With r2SCAN meta-GGA, we obtain for the (001) surface of Ca2WO5 [C2] (16.1 Å film) a conduction band minimum below the vacuum level of 1.69 eV.

Calculations on the (100) CaPt3P surface [I4mm] (6.0 Å thick) with DFT (PBEsol) yield a work function Φ of 4.18 eV.